## AuAsTe$_{4}$ [No. 12]
PET-OMat-S (machine-learned potential) results
volume: 27.8 Å³/atom

## HfNiZn$_{2}$ [No. 216]
GGA-PBEsol results
density of states within about 0.2 eV of the Fermi level: 0.426 states/eV per atom
mean Fermi velocity: 3.983 10⁵ m/s
shear modulus (Hill average): 42.19 GPa
Young's modulus (Hill average): 115.4 GPa
elastic constant C11: 170.2 GPa
elastic constant C12: 132.3 GPa